Task: estimate the r2SCAN meta-GGA result for Al substituting for Ga in Fe6GaSi (P4/mmm) (1 in 4) (remark: doubtful: it includes the strain energy of another functional's geometry).
Answer: substitution energy -0.37 eV

Task: estimate the r2SCAN meta-GGA result for a S atom occupying an O lattice site (site 4 of 4) in monoclinic TaLaO₄ (P2₁/c, No. 14) (1 out of 16).
Answer: substitution energy 3.58 eV

Q: What does MACE-MPA-0 (machine-learned potential) give for a Si atom occupying a Co lattice site in hexagonal Co₃N (1 out of 18)?
A: The substitution energy is -0.54 eV.

Q: What does rVV10 give for a Sb atom occupying a Te lattice site (site 2 of 4) in monoclinic MoWS₂Te₂ (Pm, No. 6) (1 out of 8)?
A: The substitution energy is 1.02 eV.

Task: estimate the DFT-LDA result for a Ga atom occupying an Al lattice site in rhombohedral AlInTe₃ (R3m, No. 160) (1 out of 7) (remark: doubtful: it includes the strain energy of another functional's geometry).
Answer: substitution energy 0.63 eV

Task: estimate the r2SCAN+rVV10 result for an As atom occupying a N lattice site (next to 1 Ge and 3 Si) in orthorhombic ZrGe₂Si₃N₈ (Imm2, No. 44) (1 out of 16) (remark: doubtful: it includes the strain energy of another functional's geometry).
Answer: substitution energy 3.95 eV

Task: estimate the r2SCAN+D3(BJ)+SOC result for a Sn atom occupying a Ta lattice site (7-fold site) in orthorhombic Ta₃B₄ (Immm, No. 71) (1 out of 15) (remark: doubtful: it includes the strain energy of another functional's geometry).
Answer: substitution energy 5.50 eV

Task: estimate the MACE-MPA-0 (machine-learned potential) result for a Re atom occupying a Ta lattice site in theta-TaN (P6̄m2, No. 187) (1 out of 18).
Answer: substitution energy 2.47 eV

Q: What does HSE06 hybrid DFT give for a Fe atom occupying an Ir lattice site (site 5 of 5) in orthorhombic Ir₇Nb₅ (Pmm2, No. 25) (1 out of 14) (remark: doubtful: the cell isn't fully relaxed)?
A: The substitution energy is 0.99 eV.

Q: What does r2SCAN+D3(BJ) give for an Al atom occupying a Ge lattice site in monoclinic Ti₂Hf₂GeSi₇ (C2, No. 5) (1 out of 4)?
A: The substitution energy is 0.16 eV.

Q: What does r2SCAN+rVV10 give for an Au atom occupying a Sn lattice site in hexagonal Sn₃BaO₄ (P6̄2c, No. 190) (1 out of 12) (remark: doubtful: it includes the strain energy of another functional's geometry)?
A: The substitution energy is 4.21 eV.

Task: estimate the optB88-vdW result for a Cl atom occupying a S lattice site in trigonal Hf₃SSe₃Te₂ (P3m1, No. 156) (1 out of 4).
Answer: substitution energy 0.28 eV

Task: estimate the HSE06+D3(BJ) result for a Rh atom occupying a Pt lattice site (site 4 of 4) in trigonal Pt₄SSe₇ (P3m1, No. 156) (1 out of 12).
Answer: substitution energy -0.68 eV

Q: What does r2SCAN meta-GGA give for a Ge atom occupying a Sb lattice site (site 2 of 2) in trigonal Ga₆P₃AsSb₂ (P3m1, No. 156) (1 out of 6)?
A: The substitution energy is 0.13 eV.

Q: What does DFT (PBEsol) give for Al substituting for Pb in Pb2TiNbO6 (Fm-3m) (1 in 8)?
A: The substitution energy is 0.69 eV.

Q: What does PET-OMAD-S (machine-learned potential) give for a Ta atom occupying a Ti lattice site in tetragonal Ti₂CrGe₂ (P4/mbm, No. 127) (1 out of 12)?
A: The substitution energy is 0.70 eV.

Task: estimate the DFT (PBEsol) result for Pt substituting for Ir in Ca2IrInN (P4/mmm) (1 in 6).
Answer: substitution energy 0.04 eV

Q: What does PET-OMAD-S (machine-learned potential) give for Zn substituting for B in CuBS2 (I-42d) (1 in 10)?
A: The substitution energy is -0.20 eV.

Task: estimate the MS-B86bl result for a Rh atom occupying a Ti lattice site in D019 AlTi₃ (1 out of 18) (remark: doubtful: it includes the strain energy of another functional's geometry).
Answer: substitution energy -0.69 eV

Task: estimate the r2SCAN+rVV10 result for a Pb atom occupying an Al lattice site in orthorhombic AlPd₂Pt (Fmmm, No. 69) (1 out of 8) (remark: doubtful: it includes the strain energy of another functional's geometry).
Answer: substitution energy 2.04 eV

Task: estimate the DFT-LDA result for Ru substituting for Ti in TiCu2Al (Fm-3m) (1 in 8) (remark: doubtful: it includes the strain energy of another functional's geometry).
Answer: substitution energy 1.80 eV

Q: What does r2SCAN+rVV10 give for a Cu atom occupying a Si lattice site (6-fold site) in trigonal Ni₁₂Zr₂Si₇ (P3̄, No. 147) (1 out of 14)?
A: The substitution energy is 1.71 eV.

Task: estimate the MACE-MPA-0 (machine-learned potential) result for a Ta atom occupying a Zr lattice site in monoclinic PbZrSr₂O₆ (P2₁/c, No. 14) (1 out of 4).
Answer: substitution energy -0.16 eV

Q: What does MACE-MPA-0 (machine-learned potential) give for a Sr atom occupying a La lattice site (site 1 of 2) in cubic La₂O₃ (1 out of 16)?
A: The substitution energy is 2.71 eV.

Task: estimate the r2SCAN meta-GGA result for a Li atom occupying a Fe lattice site in cubic Fe₂MnSi (Fm3̄m, No. 225) (1 out of 16) (remark: doubtful: the cells may be in different spin or electronic states, so their differences needn't come from the stated change).
Answer: substitution energy -0.23 eV

Q: What does BEEF-vdW give for a Sb atom occupying a Sn lattice site in cubic SnPd₇ (Fm3̄m, No. 225) (1 out of 4)?
A: The substitution energy is 0.22 eV.

Task: estimate the PBEsol+D3(BJ) result for an In atom occupying a Si lattice site in orthorhombic CdLi₂SiO₄ (Pmn2₁, No. 31) (1 out of 4) (remark: doubtful: it includes the strain energy of another functional's geometry).
Answer: substitution energy 7.68 eV

Q: What does HSE06 hybrid DFT give for a Pb atom occupying a Ge lattice site (8-fold site) in tetragonal Ca₅Ge₃ (I4/mcm, No. 140) (1 out of 12)?
A: The substitution energy is -0.30 eV.

Q: What does DFT (PBEsol) give for Cu substituting for Pd in W2Ir9Pd (P4/mmm) (1 in 4)?
A: The substitution energy is 0.01 eV.

Q: What does r2SCAN meta-GGA give for a Si atom occupying an Al lattice site (next to 4 N) in monoclinic Al₅N₄As (Cm, No. 8) (1 out of 15)?
A: The substitution energy is 1.78 eV.

Task: estimate the PET-OMat-S (machine-learned potential) result for a Sb atom occupying a Ge lattice site (site 3 of 3) in hexagonal Mn₆ScGe₆ (P6/mmm, No. 191) (1 out of 18).
Answer: substitution energy 0.30 eV

Task: estimate the r2SCAN+D3(BJ)-ATM result for a Zn atom occupying a Ge lattice site in orthorhombic CaGeO₃ perovskite (1 out of 8).
Answer: substitution energy 4.45 eV